Simulation summary

compound, space group, method, atomic volume [Å³/atom]
Na8SiO6, P63cm, DFT-r2SCAN, 14